At the optB88-vdW//rev-vdW-DF2 level, Ti(CH3)Cp2 adsorbed on Si/Ti-terminated Ti5Si3(0001) (remark: the same calculation in rev-vdW-DF2 missed its lab check; the program warned about an electronic state; an adsorbate's ring lies on the surface, and has nearly left its metal; some starts fell apart, so it may be short-lived) shows an E_form (ref. Ti(s), CH4(g), H2(g)) of 7.37 eV.
At the r2SCAN+rVV10//rev-vdW-DF2 level, atomic I adsorbed on Si-terminated C54-TiSi2(111) precovered with 1.7 C6H6 per nm² (simulation cell of 1.82 nm² in the surface plane) (remark: the same calculation in rev-vdW-DF2 missed its lab check on clean surfaces) shows a surface binding energy of the adsorbate, Eb (negative if bound) of -2.54 eV.
At the r2SCAN ΔSCF on r2SCAN+rVV10 geometries level, a Cl atom (bonded to Mo) of intact adsorbed MoO2Cl2 on fluorinated wurtzite ZnO(10-10), with 11.9 F per nm² (coverage 0.75 per nm²) (remark: not checked against measurements; the surface is metastable, as it has a lower form; partly dissociated, with a bond stretched by over 18%; at best metastable, as a reacted form is lower; a bond of the surface opens) shows a Cl 2p3/2 BE shift (reference: Cl attached to Mo in MoO2Cl2 vapor) of -1.46 eV, a Cl 2p3/2 BE shift, initial-state part (reference: Cl bonded to Mo in gas-phase MoO2Cl2) of -0.02 eV and a Cl 2p3/2 core-level shift minus its initial-state part, relative to Cl bonded to Mo in gas-phase MoO2Cl2 of -1.44 eV.
At the r2SCAN+rVV10 on rev-vdW-DF2 geometries level, an ordered monolayer of the thiol C7H8S (R-SH → RS* + ½ H2, R = benzyl) on bare Ta(110) substrate (3.72 molecules per square nanometre, with 2 in the computational cell) (remark: this kind of calculation missed its lab check; such changes were mostly too negative; a ring has leant over, and binds through its carbons) shows a work-function modification Δϕ due to the coating of -2.06 eV.
At the r2SCAN+rVV10 level, initially bare α-Al2O3(1-102), after replacing 6.6 O per nm² by 2 Cl each (1.22 nm² cell) (remark: a rebuilt layer, which a real surface needn't reach) shows a pre-modification mean Bader charge of surface Al that becomes bonded to 1 added Cl of 2.59 e, an avg. Bader partial charge, surface Al carrying 1 added Cl, after modification of 2.58 e, a starting mean length of the surviving Al–O back bonds at surface Al to which 1 added Cl will be bonded of 1.896 Å and an average backbond length to O after the modification for surface Al bound to 1 of the added Cl (intact backbonds only) of 1.894 Å.
At the RPBE//rev-vdW-DF2 level, the reaction IrF6* → IrF5* + F* on Ir(211) precovered with 3.7 Al per nm² (1.09 nm² cell) (remark: the surface itself rearranges; it may split as it lands; the top lies below the separated reactants or products) shows an activation barrier relative to the adsorbed reactant of -0.01 eV.
According to DFT (r2SCAN), an added O atom (bonded to 4 Ti at 1.98 to 2.27 Å; 0.3 Å into the electrode from the electrode's outer plane) at interstitial O (0.3 Å into the electrode from the electrode's outer plane) in a stack of monoclinic HfO2(010) between TiN(001) electrodes with 7.5 more O per nm² (remark: one small model of the interface; includes a wider rearrangement of the stack; atoms move off their sites) has a Bader charge on O in the ground state of -1.29 e.
According to RPBE//r2SCAN+rVV10, F-substituted AlN(0001) (4.0 N per nm² → 3 F each, F/Al_top = 3/4) (lateral cell area of 1.00 nm²) (remark: a rebuilt layer, which a real surface needn't reach; the polar slab has an unscreened field) has a vacuum-level shift ΔE_vac from the unmodified surface, with the slab-interior potential as reference of 0.35 eV.